Formula, Space group, Method, "Relative permittivity εr (electronic contribution, averaged over directions)", Orientationally averaged refractive index in the long-wavelength limit, Extraordinary minus ordinary refractive index
trigonal KNb2O9Rb2Ta, P3m1, r2SCAN, 4.805, 2.192, -0.094
tetragonal Br4Cl2Cs2LaNa, I4/mmm, PBEsol, 3.000, 1.732, -0.027